HSE06 hybrid DFT gives tetragonal EuAgAl3 (I4mm) a magnetic moment of 1.42 Bohr magnetons per atom.

HSE06 hybrid DFT predicts that orthorhombic Pb4GaTaO8 (Cmmm) (under 6 GPa pressure) has a calculated band gap E_g of 2.58 eV.